First-principles data

According to HSE06 ΔSCF on r2SCAN+rVV10 geometries, an N atom (in C6H18N3Si; bonded to 2 C and Si; one of 2 alike) of the adsorbed product of the step O-H* + SiH(NMe2)3 → O-Si(NMe2)3* + H2 on α-cristobalite SiO₂(101) with 4.9 Q³ silanols/nm² (adsorption density 0.61 nm⁻²) (remark: its lab check passed, but had no case like this; the product may have lower forms) has a core-level N 1s binding energy (from the vacuum level of the adsorbate-free surface, calibrated to one measured line) of 404.02 eV.
At the PBEsol ΔSCF on r2SCAN+rVV10 geometries level, an N atom (in Cl4H5HfN3Ta; bonded to 2 H and Hf; accepting an H bond from N) of the adsorbed product of the step Hf-N-H* + TaCl5 → Hf-N-TaCl4* + HCl (earlier: HfCl4 binds at N-H and loses Cl as HCl, then NH3 replaces the grafted group's Cl with NH2, releasing HCl (three times)) on β-Si₃N₄ (0001) facet functionalized with NH₂ at 6.0/nm² and NH at 6.0/nm² (adsorption density 0.67 nm⁻²) (remark: its lab check passed, but had no case like this; the product may have lower forms) shows a core-level N 1s binding energy (from the vacuum level of the adsorbate-free surface, calibrated to one measured line) of 401.05 eV and a core-level N 1s binding-energy shift (relative to the substrate's own line) of 0.50 eV.
At the PBEsol ΔSCF on r2SCAN+rVV10 geometries level, an N atom (bonded to C and N, and to 2 Mo of the surface) of intact adsorbed benzotriazole on adsorbate-free Mo (110) facet (adsorption density 0.89 nm⁻²) (remark: its lab check passed, but had no case like this) shows a core-level N 1s binding energy (from the Fermi level, calibrated to one measured line) of 399.62 eV.
At the HSE06 ΔSCF on r2SCAN+rVV10 geometries level, an N atom (bonded to H and 2 Si, and to Si of the surface) of intact adsorbed SiMe3(NHSiMe3) on Si(100)-p(2×2) (clean, buckled dimers) (adsorption density 0.85 nm⁻²) (remark: its lab check passed, but had no case like this; at best metastable, as a reacted form is lower) shows a core-level N 1s binding energy (from the vacuum level of the adsorbate-free surface, calibrated to one measured line) of 404.57 eV.
According to HSE06 ΔSCF on r2SCAN+rVV10 geometries, an N atom (bonded to 2 C and Hf, and to Hf of the surface; N-C 1.47 Å, N-Hf 2.28 Å, N-surface Hf 2.29 Å) of intact adsorbed HfCp(NMe2)3 on bare, unpassivated (1̄11) surface of the monoclinic polymorph of HfO₂ (adsorption density 0.76 nm⁻²) (remark: its lab check passed, but had no case like this) has a core-level N 1s binding energy (from the vacuum level of the adsorbate-free surface, calibrated to one measured line) of 403.00 eV.
According to r2SCAN ΔSCF on r2SCAN+rVV10 geometries, an N atom (in N2; bonded to N, and to Ru of the surface) of reacted N2O (split into N2 (on Ru) and O (on Ru)) on bare Ru(0001) (coverage 0.99 per nm²) (remark: other products may be lower) has a core-level N 1s binding energy (from the Fermi level, calibrated to one measured line) of 400.35 eV.